CsPrS2 in No. 166, Pr monovacancy, at the allowed chemical potentials that minimize its formation energy | r2SCAN+rVV10 with HSE06 band edges (remark: further charges may be stable) | defect formation energy E^f for a mid-gap Fermi level: 3.22 eV
CsK2Sb in Fm-3m, Sb vacancy, in the growth that favours it most | r2SCAN+rVV10 with HSE06 band edges | defect formation energy E^f for a mid-gap Fermi level: 0.94 eV
rutile HfO2 in No. 136, S on the O site, at the allowed chemical potentials that minimize its formation energy | r2SCAN with HSE06 band edges (remark: further charges may be stable) | defect formation energy E^f for a mid-gap Fermi level: 2.00 eV
ordered In0.25Al0.75As in No. 215, As on the Al site, at the allowed chemical potentials that minimize its formation energy | r2SCAN with HSE06 band edges | defect formation energy E^f for a mid-gap Fermi level: 1.47 eV
YCuSe2 in No. 10, Fe on the Cu site, at the allowed chemical potentials that minimize its formation energy | r2SCAN with HSE06 band edges | defect formation energy E^f for a mid-gap Fermi level: 1.14 eV
RuPSe in P21/c, As on Se's site, in the growth that favours it most | r2SCAN with HSE06 band edges (remark: further charges may be stable) | defect formation energy E^f for a mid-gap Fermi level: 0.46 eV
AgInSeS in No. 9, H interstitial, at the allowed chemical potentials that minimize its formation energy | r2SCAN+rVV10 with HSE06 band edges | defect formation energy E^f for a mid-gap Fermi level: 1.13 eV
Cu3PSe2S2 in No. 31, native Cu interstitial, at the allowed chemical potentials that minimize its formation energy | r2SCAN with HSE06 band edges | defect formation energy E^f for a mid-gap Fermi level: 1.60 eV